MnFe3 (space group I4/mmm) | DFT (r2SCAN) | unscreened Drude plasma energy 3.55 eV | minimum unscreened plasma energy over polarizations 3.07 eV | lowest bulk plasmon energy 11.38 eV | −Re(ε)/Im(ε) at a wavelength of 633 nm 0.32 | solar-weighted absorptance of an optically thick sample 36 % | T_vis of a 10 nm film 17 %
LaMnIn4 (space group Pmma) | DFT (r2SCAN) | ρ × λ (worst axis) 54.9 ×10⁻¹⁶ Ω m²